First-principles data

Compound, Space group, Case, measured, Functional, Formation enthalpy [eV per atom]
cubic Zr4V2CH, "Fd-3m, no. 227", spin-paired calculation, -, r2SCAN, -0.2
orthorhombic Ag2MnSe3S, "Pmn21, no. 31", -, -, r2SCAN+rVV10, -0.3
triclinic NiSc2Se5, "P1, no. 1", -, -, r2SCAN+rVV10, -1.2
cubic Hf3VPd4Sn4, "P-43m, no. 215", -, -, r2SCAN, -0.6
triclinic Zn6O5, "P-1, no. 2", -, -, r2SCAN, -1.4
monoclinic Ta4CuC, "P2/m, no. 10", -, -, r2SCAN, -0.3
cubic Ga2RuO7, "Pa-3, no. 205", -, -, r2SCAN+rVV10, -1.0
monoclinic NaSrAuHgAs2, "P21/m, no. 11", -, -, r2SCAN+rVV10, -0.7
orthorhombic PdS2, -, -, formation enthalpy -19.4 kcal/mol (298 K), rev-vdW-DF2, -0.3
tetragonal AlGeTaO6, "P42nm, no. 102", -, -, r2SCAN+U, -2.8
monoclinic ScSb3Te6, "C2/m, no. 12", -, -, r2SCAN+rVV10, -0.5
Sn4Ge11O8, P1, no spin, -, r2SCAN+rVV10, -0.8
monoclinic YNbF6, "C2/m, no. 12", -, -, r2SCAN, -3.7
cubic CsAgF6, "Fm-3m, no. 225", -, -, r2SCAN, -1.5
hexagonal CsSnAs, "P63mc, no. 186", -, -, r2SCAN, -0.5
monoclinic Be2TiO4, "C2/c, no. 15", -, -, r2SCAN, -3.0
orthorhombic BiTiO3, "Ima2, no. 46", -, -, r2SCAN+U+rVV10, -2.4
orthorhombic ScGa5As, "Pmm2, no. 25", -, -, r2SCAN, -0.4
Ba3La2Sb4, C2221, -, -, r2SCAN, -1.4
monoclinic GeV2O5, "C2/c, no. 15", -, -, r2SCAN, -2.3
tetragonal Sr3Fe2O5F2, "I4/mmm, no. 139", -, -, r2SCAN, -2.8
monoclinic ZrTiGe2N5, "P21/m, no. 11", -, -, r2SCAN, -0.9
rhombohedral Er2Mn3Al, "R-3m, no. 166", -, -, r2SCAN, -0.3
monoclinic Ga2AlSbTe6, "C2/m, no. 12", -, -, r2SCAN+rVV10, -0.3